Simulation summary

At the r²SCAN+rVV10 level, the reaction PH2C(CH3)3(g) → PHC(CH3)3* + H* (dissociative adsorption; PHC(CH3)3 goes to the Al atom and H to the As atom) at two bonded surface atoms (bare Al and bare As) on clean (110) AlAs (1.36 nm² supercell) (remark: charges from the smooth valence density) shows a transition-state Bader charge of the reacting arsenic atom of -1.52 e, a transition-state Bader charge of the reacting aluminum atom of 1.99 e, a transition-state Bader charge of the reacting phosphorus atom of 0.31 e and a transition-state Bader charge of the reacting hydrogen atom of 0.01 e.
At the r2SCAN level, an ordered alloy formed by replacing 1 out of every 8 As atoms with Se in GaAs (#216) (neutral Ga8As7Se supercell, space group F-43m, uniaxial tension along [111], all other stress components relaxed) shows a true tensile stress at 1% strain of 0.82 GPa, a true tensile stress at 2.5% strain of 2.22 GPa, a true tensile stress at 5% strain of 4.51 GPa, a true tensile stress at 7.5% strain of 6.76 GPa, a true tensile stress at 10% strain of 8.63 GPa and a true tensile stress at 12.5% strain of 9.95 GPa.
At the RPBE level, S-for-Si substitution at the CSL interface of tetragonal WSi2(110) and WC-type TaN(0001) (Ta-terminated) (area per solute 0.71 nm², supercell with 4:9 surface cells, rotation angle 0.2°, in-plane strains in TaN of 3.1% and 2.3%) (remark: not checked against measurements; an idealized interface, with no sites tried inside the TaN) shows a ΔE_seg for the lowest-energy segregation site, bulk WSi2 substitutional reference (negative = attractive) of -1.20 eV.
At the r2SCAN level, SiGe (space group F-43m) doped with V to 1.5×10²¹ cm⁻³ (6.25% substitution of Ge) (non-SOC calculation, ordered alloy host at its undoped r2SCAN lattice constants, periodic neutral impurity array) (remark: the same calculation in HSE06 missed its lab check) shows a rigid-band optical mass of the undoped host at the same hole density of 0.347 m0 and an unscreened plasma energy of the undoped host in the rigid-band approximation at the same hole concentration of 2.41 eV.
At the ωB97M-V//r²SCAN+rVV10 level, acetylacetone (enol) adsorbed on bare α-Al2O3(1-102) (associative (non-dissociative) adsorption at 0.82 nm⁻²) (remark: at best metastable, as a reacted form is lower in r2SCAN+rVV10) shows an Ead (negative values indicate attraction to the surface) of -2.25 eV.
According to HSE06 ΔSCF on r²SCAN+rVV10 geometries, a C atom (in C5H7CuO2; bonded to H and 2 C) of the adsorbed product of the step Si-H* + Cu(acac)2 → Si-Cu(acac)* + Hacac on hydrogen-passivated Si(100)-2×1 surface with a single H on every dimer atom (adsorbate coverage of 0.85 per nm²) (remark: its lab check passed, but had no case like this; the product may have lower forms) has a C 1s core ionization energy (relative to the vacuum level of the surface with no adsorbate, calibrated using one experimental peak) of 288.52 eV.
According to ωB97M(2) with measured sublimation enthalpies, the reaction Ir(C2H4)2Cp(g) + 9/4 H2O(g) → Ir(s) + 7/8 CpH(g) + 7/4 C2H4(g) + 9/8 CO2(g) + 21/8 H2(g) (remark: the same calculation in ωB97M-V missed its lab check) has a ΔrH(298 K) of 1.61 eV.
According to r²SCAN on r²SCAN+rVV10 geometries, an N atom (bonded to 2 C and Hf, and to Hf of the surface; one of 2 alike) of intact adsorbed HfCp(NMe2)3 on amorphous HfO2 with 6.7 F per nm² (coverage 0.84 per nm²) (remark: one small patch, and a learned potential made the glass; the surface is metastable, as it has a lower form) has a Bader charge on N in the ground state of -1.30 e, a q_Bader(N) with the core hole (hole charge included) of -1.21 e, a Bader electrons gained by the adsorbate upon core-hole creation (overestimates the charge transfer) of 0.15 and a full span of initial-state N 1s XPS shifts within the set of like atoms (highest − lowest) of 0.08 eV.
At the LAK on r²SCAN geometries level, an O atom (bonded to 4 In; 3.94 Å from the defect) at an O vacancy (charge 0; the missing O was bonded to 3 In; nearest metals In at 1.8 Å, In at 1.9 Å, In at 2.2 Å, Zn at 3.4 Å and Zn at 3.5 Å) in amorphous indium zinc oxide with an atomic In:Zn ratio of 5:1 (remark: such values missed their lab check; a learned potential made the glass; it may ionize in a larger cell; includes a lasting rearrangement of the glass) shows a ¹⁷O quadrupole coupling C_Q (eQV_zz/h) of -2.78 MHz.
According to LAK with a full core hole on r²SCAN geometries, an O atom (neighbours Zn at 2.00 Å (which has 4 O), Zn at 2.11 Å (4 O), In at 2.15 Å (6 O), In at 2.21 Å (5 O)) in amorphous indium zinc oxide with an atomic In:Zn ratio of 1:5 (quenched structure 5, no defects, broadening of 1 eV, energy axis shifted so the ZnO peak matches experiment) (remark: such values missed their lab check; a learned potential made the glass) has an O K-edge absorption onset at a cross section of 0.25 Mb of 531.41 eV, an O K-edge XAS centroid (528–548 eV) of 538.14 eV, an O K-edge XAS peak position (1st of 2 peaks) of 533.5 eV and an energy of the 2nd of 2 peaks in the O K-edge XANES of 537.9 eV.
According to r2SCAN, vacancy-assisted Hf migration in Ni2Al3 (#164) (on the Al sublattice, in a pair with one Al vacancy) has a Bader charge on Hf at the saddle point of 1.50 e, a local magnetic moment on Hf in the transition state of 0 Bohr magnetons, a relaxation volume ΔV_rel at the transition state of 6.2 Å^3, a shortest Hf–Ni separation in the transition-state geometry of 2.47 Å and a shortest Hf–Al separation in the transition-state geometry of 2.84 Å.
According to TASK on r²SCAN geometries, InP (space group F-43m) doped with 6.1×10²⁰ cm⁻³ Ti occupying 3.12% of the In sublattice (neutral dopant superlattice, lattice fixed at the undoped r2SCAN+rVV10 value, -42m site, without SOC) (remark: not checked against measurements; another form is close in energy, and other methods may prefer it; one dopant per cell can't show mixed charge states) has a number of itinerant carriers in the host bands per dopant of 0.00.